According to rev-vdW-DF2, Sn5S4Se6 (space group P3m1) has a formation energy of -0.4 eV per atom.

According to DFT-PBEsol, Al2 Co1 Pt1 (space group R3) has a formation energy of -0.7 eV per atom.

According to DFT (r2SCAN), Hg1 Se1 Te1 Zn1 (space group P3m1) has a formation energy of -0.4 eV per atom.

At the DFT (r2SCAN) level, Ag1 Eu1 F1 Te1 (space group P4/nmm) shows a formation energy of -2.1 eV per atom.

According to DFT (r2SCAN), Al3 Cu1 Ni1 Pd1 Y3 (space group P-6) has a formation energy of -0.7 eV per atom.

At the PET-OMat-S (machine-learned potential) level, Fe1 Mn4 Ta5 (space group P4/mmm) shows a formation energy of -0.3 eV per atom.

According to PET-OMat-S (machine-learned potential), Cr1 N4 Nb2 Ti1 (space group R3m) has a formation energy of -1.0 eV per atom.

At the PET-OMat-S (machine-learned potential) level, B4 Cr1 Sc1 (space group Cmmm) shows a formation energy of -0.7 eV per atom.

According to DFT (r2SCAN), Cu1 Fe5 Se8 (space group F-43m) (remark: doubtful: the cell isn't fully relaxed) has a formation energy of -0.3 eV per atom.

According to rVV10, CdSnS2 (space group Amm2) has a formation energy of -0.5 eV per atom.

At the DFT (r2SCAN) level, Ca2 La1 O6 Ru1 (space group P-1) shows a formation energy of -2.6 eV per atom.

According to WC, Mn1 Nb1 Sb1 (space group P4/nmm) (remark: doubtful: it includes the strain energy of another functional's geometry) has a formation energy of 0.0 eV per atom.

At the DFT-PBEsol level, Ca2 Hf7 O16 (space group R-3) shows a formation energy of -3.6 eV per atom.

According to r2SCAN+D3(BJ), CCl2OS (space group P21/c) has a formation energy of -0.5 eV per atom.

According to DFT-PBEsol, Nb5 Ta3 (space group R32) has a formation energy of 0.1 eV per atom.

At the DFT (r2SCAN) level, NaLaSn2O6 (space group P4/mmm) shows a formation energy of -2.4 eV per atom.

At the DFT-PBEsol level, Ag1 In2 Li1 Se4 (space group Aem2) shows a formation energy of -0.6 eV per atom.

According to rSCAN, I6 K1 Sc2 (space group P-31m) (remark: doubtful: it includes the strain energy of another functional's geometry) has a formation energy of -1.6 eV per atom.

At the vdW-DF3-opt2 level, LiAg2VS3Se (space group Cm) shows a formation energy of -0.6 eV per atom.

According to DFT-PBEsol, Ge1 S2 Sc4 Si1 (space group Cmmm) has a formation energy of -1.4 eV per atom.

At the rVV10 level, SnSe2 (space group P63/mmc) shows a formation energy of -0.1 eV per atom. Measurements on SnSe2 (P-3m1) find a formation enthalpy of -124.7 kJ/mol (298 K).

At the DFT (r2SCAN) level, Pb2HfSnO6 (space group P4/mmm) shows a formation energy of -2.2 eV per atom.

According to SevenNet-l3i5 (machine-learned potential), Ca3MgAl16 (space group Pm) has a formation energy of -0.1 eV per atom.

According to SCAN, TlFeF6 (space group R-3) (remark: doubtful: it includes the strain energy of another functional's geometry) has a formation energy of -2.3 eV per atom.

At the DFT (r2SCAN) level, Al2 Co4 Cr1 Fe1 (space group R-3m) shows a formation energy of -0.3 eV per atom.

At the DFT (LDA) level, B1 Ni6 Ti2 (space group Fm-3m) (remark: doubtful: it includes the strain energy of another functional's geometry) shows a formation energy of -0.4 eV per atom.

According to MACE-MPA-0 (machine-learned potential), FeCo3Pt3 (space group Cm) has a formation energy of -0.1 eV per atom.

According to DFT (r2SCAN), Sc3RhGaAl2SnGe (space group Ima2) has a formation energy of -0.8 eV per atom.

According to DFT (LDA), Hg3 Mg3 Se2 Te4 (space group P3m1) (remark: doubtful: it includes the strain energy of another functional's geometry) has a formation energy of -0.6 eV per atom.

According to rVV10, C7H5Bi (space group Pc) has a formation energy of 0.3 eV per atom.

At the r2SCAN+rVV10 level, As4 Se7 Sn1 (space group P-3m1) shows a formation energy of -0.1 eV per atom.

At the PET-OMat-S (machine-learned potential) level, Sr2PtZn3Ga4 (space group P-4m2) shows a formation energy of -0.5 eV per atom.